amorphous InGaZnO4 of low density (4.75 g/cm³), O atom (neighbours Ga at 1.88 Å (which has 4 O), In at 2.14 Å (5 O), In at 2.19 Å (5 O)), defect-free, quenched sample 4, 1 eV broadening, energy scale calibrated to ZnO's measured peak | LAK with a full core hole on r2SCAN geometries (remark: not checked against measurements; a learned potential made the glass) | peak absorption cross section at the oxygen K edge (1st peak out of 5): 1.04 Mb | peak absorption cross section at the oxygen K edge (2nd peak out of 5): 0.84 Mb | photoabsorption cross-section σ at the 3rd of 5 O K-edge peaks: 0.68 Mb | O K-edge XAS peak cross-section (peak 4 of 5): 0.45 Mb | O K-edge XAS peak cross-section (peak 5 of 5): 0.43 Mb